Formula	Space group	Functional	Result
monoclinic Li₂Ge₃I₈	#12	r2SCAN+rVV10	energy above hull 16 meV/atom; cohesive energy 2.70 eV/atom; density 4.81 g/cm³; formation energy with spin-orbit coupling -0.604 eV/atom
orthorhombic SrAu₂Ga₅ intermetallic	#71	DFT (r2SCAN)	field gradient Vzz (Sr) 4.69 ×10²¹ V/m²; field gradient's asymmetry (Sr) 0.15; quadrupole coupling size (Sr) 34.6 MHz; highest NQR line (Sr) 5.75 MHz
monoclinic Tc₂Cl₈F	#12	r2SCAN+rVV10	field gradient Vzz (Tc) -10.5 ×10²¹ V/m²; field gradient's asymmetry (Tc) 0.43; quadrupole coupling size (Tc) 32.9 MHz; highest NQR line (Tc) 5.40 MHz; field gradient Vzz (F) 17.3 ×10²¹ V/m²; field gradient's asymmetry (F) 0.22
trigonal FrNO₂	#152	hybrid DFT (HSE06)	theoretical band gap 4.2 eV
hexagonal Mg₃Ru₂IrSn₃ intermetallic	#189	DFT (r2SCAN)	interband ε2 (3 eV) 11; interband ε2 (5 eV) 13
CoSc6Br10	P-1	r2SCAN+rVV10	electron mass (at 3° from a) 24 m_e
orthorhombic dysprosium nickel germanide DyNiGe₂	#71	DFT (r2SCAN)	formation energy -0.7 eV per atom
orthorhombic Cs₈As₂Se	#71	r2SCAN+rVV10	electron density of states mass 0.34 m_e; effective density of conduction states at 300 K 4.9e+18 per cm³; distance to the next conduction band 0.73 eV; hole mass 1.6 m_e; hole density of states mass 2.6 m_e; effective density of valence states at 300 K 1.1e+20 per cm³
rhombohedral Sc₄Pt₂AuZn intermetallic	#166	DFT (r2SCAN)	mean Bader charge (Sc) 1.63 e; mean Bader charge (Pt) -2.11 e; mean Bader charge (Au) -1.60 e; mean Bader charge (Zn) -0.70 e
hexagonal scandium molybdenum phosphide ScMo₁₃P₉	#187	DFT (r2SCAN)	reflectance (450 nm) 54 %; reflectance (550 nm) 55 %; reflectance (633 nm) 55 %; reflectance (650 nm) 56 %
Sc2OsRh	Fm-3m	DFT (r2SCAN)	states at the Fermi level 0.48 per eV per atom
orthorhombic Fe₂NiPt₅ intermetallic	#55	DFT (r2SCAN)	states at the Fermi level per eV per atom of its element (Fe 3d) 0.57; states at the Fermi level per eV per atom of its element (Ni 3d) 0.77; states at the Fermi level per eV per atom of its element (Pt 5d) 0.41
AgCuPtF6	P42nm	r2SCAN+U	electrons per atom (filled shells, F 2p) 5.6; band centre from the valence band top (filled shells, F 2p) -5.18 eV
orthorhombic Ca₂AuGa₃ intermetallic	#69	DFT (r2SCAN)	states at the Fermi level per eV per atom of its element (Ca 3d) 0.34; states at the Fermi level per eV per atom of its element (Au 5d) 0.099; states at the Fermi level per eV per atom of its element (Ga 4s) 0.019; states at the Fermi level per eV per atom of its element (Ga 4p) 0.49
In6GaBi2	C2/m	r2SCAN+rVV10	mean Bader charge (In) 0.11 e; mean Bader charge (Ga) -0.06 e; mean Bader charge (Bi) -0.29 e
rhombohedral Sc₂PSe	#166	DFT (r2SCAN)	permittivity at 633 nm (ε1) 5.3; permittivity at 633 nm (ε2) 5.4